Calculated properties

r2SCAN+rVV10 run on monoclinic Be2BrCl3 in Cm finished: formation enthalpy = -1.55 eV/atom
r²SCAN run on orthorhombic Ru3Al2B2 in Cmmm finished: unscreened free-carrier plasma energy ħω_p = 4.02 eV, minimum principal-axis bare plasma energy ħω_p,min = 3.13 eV, percentage of solar radiation absorbed by an opaque slab = 49 %, luminous transmittance T_lum for a 10 nm thin film = 30 %, mean imaginary dielectric constant ε₂ due to interband transitions at wavelengths of 800 to 2500 nm = 25
r²SCAN run on tetragonal Mg3Pt12Sb in P4/mmm finished: mean Mg Bader volume = 4.9 Å3, mean Pt Bader volume = 18.2 Å3, mean Sb Bader volume = 14.9 Å3
r2SCAN+rVV10 run on rhombohedral Zn3Al2Te6 in R3 finished: energy above the convex hull = 19 meV/atom, atomization energy per atom = 3.03 eV/atom, mass density = 5.15 g/cm3, SOC-corrected formation energy = -0.517 eV/atom
r²SCAN run on monoclinic KYbP2O7·2H2O in P21/c finished: K 3p orbital occupancy per atom = 6.0, mean energy of the filled potassium 3p states measured from the valence band edge = -11.11 eV, Yb 5d orbital occupancy per atom = 1.2, mean energy of the filled ytterbium 5d states measured from the valence band edge = -3.64 eV, Yb 4f orbital occupancy per atom = 13, mean energy of the filled ytterbium 4f states measured from the valence band edge = -1.21 eV
r²SCAN run on monoclinic cerium diphosphide in P21/c finished: product of resistivity and electron mean free path along the least favourable axis = 186 ×10⁻¹⁶ Ω m², transport spin polarization = 9 %
r²SCAN run on monoclinic V3W2 in C2/m finished: calculated E_gap = 0.00 eV
r²SCAN run on tetragonal YPd2GaSi in P4/nmm finished: product of resistivity and electron mean free path along the least favourable axis = 21.0 ×10⁻¹⁶ Ω m²
r2SCAN+rVV10 shifted to the HSE06 gap run on triclinic C4H11AuBIN2 in P-1 finished: refractive index for 589 nm light polarised at an angle of 16° to the b-axis = 1.86, RI at 589 nm (close to the ab-plane normal) = 1.97, index of refraction along a at a wavelength of 589 nm = 2.26
r2SCAN+rVV10 run on triclinic C8H12ClN3O in P-1 finished: energy above the convex hull = 161 meV/atom, atomization energy per atom = 4.59 eV/atom, mass density = 1.48 g/cm3
r²SCAN run on Ba3AuIn3Ge2 in P-62m finished: electric field gradient Vzz at Ba = 4.55 ×10²¹ V/m², quadrupole asymmetry parameter for barium = 0.10, magnitude of CQ(Ba) = 25.9 MHz, maximum barium nuclear quadrupole resonance (NQR) frequency = 13.0 MHz, electric field gradient Vzz at In = -5.56 ×10²¹ V/m², quadrupole asymmetry parameter for indium = 0.25
r²SCAN run on monoclinic Sr2AlGe in P21/m finished: bare plasma frequency ωpl = 2.08 eV, Fermi-surface rms average of vF = 3.11 ×10⁵ m/s, ρ0λ product = 38.4 ×10⁻¹⁶ Ω m², ħω_p,min = 1.30 eV, largest principal value of ωp = 2.50 eV, resistivity scaling figure of merit ρλ for the best axis = 28.3 ×10⁻¹⁶ Ω m²
r2SCAN+U+rVV10 run on monoclinic MoSBr3 in C2/c finished: calculated smallest direct gap = 1.70 eV
r²SCAN run on hexagonal Hf6NiAs2 in P-62m finished: R(450 nm) = 48 %, R(550 nm) = 49 %, R(633 nm) = 58 %, R(650 nm) = 58 %
r2SCAN+rVV10 run on monoclinic NaGa2PaI8 in P2/m finished: mean Na Bader volume = 10.2 Å3, mean Ga Bader volume = 23.6 Å3, mean Pa Bader volume = 21.1 Å3, mean I Bader volume = 50.5 Å3
r²SCAN run on Sc6HfIn in P4/mmm finished: nearest-neighbour Sc–Hf distance = 3.20 Å, dNN(Sc–Sc) = 3.20 Å, nearest-neighbour Sc–In distance = 3.21 Å
r²SCAN run on tetragonal La2CoAl4Ge2 in I4/mmm finished: product of resistivity and electron mean free path along the least favourable axis = 146 ×10⁻¹⁶ Ω m², transport spin polarization = 54 %
r2SCAN+U+rVV10 run on tetragonal NaAgMnI4 in I-4 finished: absolute difference between majority- and minority-spin VBM energies = 0.33 eV, spin splitting between the conduction band edges = 0.22 eV
r²SCAN run on cubic LiSr2(CN2)I3 in Fd-3m finished: energy above the convex hull = 0.0 meV/atom, atomization energy per atom = 4.33 eV/atom, mass density = 4.45 g/cm3, SOC-corrected formation energy = -1.422 eV/atom
r²SCAN run on orthorhombic Rh2Cd5 in Pbam finished: product of resistivity and electron mean free path along the least favourable axis = 37.4 ×10⁻¹⁶ Ω m²
r²SCAN run on orthorhombic ZnGaAl in Amm2 finished: Zn 3d orbital occupancy per atom = 9.9, centroid of the occupied Zn 3d PDOS (EF = 0) = -7.89 eV, Ga 4s orbital occupancy per atom = 1.3, centroid of the occupied Ga 4s PDOS (EF = 0) = -5.89 eV, Ga 4p orbital occupancy per atom = 2.3, centroid of the occupied Ga 4p PDOS (EF = 0) = -4.14 eV
r2SCAN+rVV10 run on monoclinic PmSCl in P21/c (remark: 4f levels left out) finished: energy above the convex hull = 7 meV/atom, mass density = 4.47 g/cm3
r²SCAN run on tetragonal Sc2Ru2Ga in P4/mbm finished: mean imaginary dielectric constant ε₂ due to interband transitions at wavelengths of 800 to 2500 nm = 30
r²SCAN run on orthorhombic Th4PdPt3 in Pmm2 finished: wavelength of the reflectance dip = 400 nm, reflectance R(λ_dip) = 38 %
r²SCAN run on LiBa2Pb6 in Fm-3m finished: ratio of absorption cross-section to particle volume for a small sphere suspended in water at wavelengths of 400 to 700 nm = 13 μm²/μm³, ratio of absorption cross-section to particle volume for a small sphere suspended in water at wavelengths of 700 to 1350 nm = 3.7 μm²/μm³
r2SCAN+rVV10 shifted to the HSE06 gap run on tetragonal Fr2KNbTe4 in I-42m finished: calculated optical absorption onset relative to Eg = 0.02 eV, photon energy at which the direct absorption coefficient reaches 10 μm⁻¹ = 2.30 eV, direct contribution to the absorption coefficient at 589 nm = 6.1 per μm, photovoltaic efficiency limit of a 0.5 μm film from direct optical transitions = 25.2 %
r²SCAN run on orthorhombic Y2FeGe4 in Amm2 finished: volume per atom = 19.7 Å^3/atom
r²SCAN run on ScZrPdPt in F-43m finished: imaginary part of the dielectric constant due to interband transitions at 3 eV = 4.1, imaginary part of the dielectric constant due to interband transitions at 5 eV = 13
r2SCAN+rVV10 run on monoclinic Ag2NpI8 in C2/m finished: formation enthalpy = -0.58 eV/atom
r2SCAN+rVV10 run on C15H16O2S in P-1 finished: dE_g/dP = -107 meV/GPa, calculated change in band gap per unit volumetric strain = 1.25 eV, calculated volume deformation potential of the minimum direct band gap = 0.63 eV, bulk modulus under hydrostatic loading = 11.6 GPa
r²SCAN run on orthorhombic Y4InAlO in Cmcm finished: volume per atom = 24.7 Å^3/atom
r2SCAN+rVV10 run on β-glycine (C2H5O2N) in P21 finished: N 2p orbital occupancy per atom = 3.8, mean energy of the filled nitrogen 2p states measured from the valence band edge = -6.71 eV